We ran r²SCAN on Nb$_{10}$ReNi in I4/mmm and found that its volumetric mass density is 9.485 g/cm3, its average nearest-neighbor distance is 2.793 Å, its a-axis lattice constant is 4.590 Å, its unit cell dimension c is 19.51 Å and its average distance from the Ni site to its 8 nearest neighbors is 2.758 Å.

When ZrTiAgIn in P4mm is calculated with HSE06 (remark: doubtful: it includes the strain energy of another functional's geometry), the heat of formation is -0.07 eV atom⁻¹.